Calculated properties

- α-quartz SiO2 [P3221], Al on Si's site, charge 0, spin 1/2, about C1 symmetry, nucleus: Si with 4 O at 1.60 to 1.62 Å, 3.56 Å from the atom with the most spin: HSE (remark: HSE06, which gave the structure, may spread the hole too far) net unpaired spin inside the atomic Voronoi polyhedron 0.000 electrons, p-projected spin magnetization within the atom's PAW sphere -0.001 electrons